clean InP(110), etch step CCl4(g) → CCl3 (near the surface, with no covalent bond to it) + Cl (on 1 In) (CCl4 breaking its C-Cl bond), 1.47 nm² cell by r2SCAN+rVV10 -> Cl-C distance at the transition state (a bond that the reaction breaks) 2.51 Å, lower bound on the transition state's imaginary frequency 190 cm-1
bare amorphous Al2O3, etch step CCl4(g) → CCl3 (near the surface, with no covalent bond to it) + Cl (on 1 Al), with the surface's Al-O formed, where the CCl3 is held as a cation (CCl4 breaking its C-Cl bond), 1.11 nm² cell by r2SCAN+rVV10 (remark: one patch of a glass that a learned potential made) -> Cl-C distance at the transition state (a bond that the reaction breaks) 2.55 Å